Calculated properties

* gaseous Zr(OEt)4, name: tetraethoxozirconium: r2SCAN-D4//ωB97X-D3(BJ) (remark: not checked against measurements; the ion is at best metastable) adiabatic electron affinity (EA_a) -0.31 eV, anion VDE 1.04 eV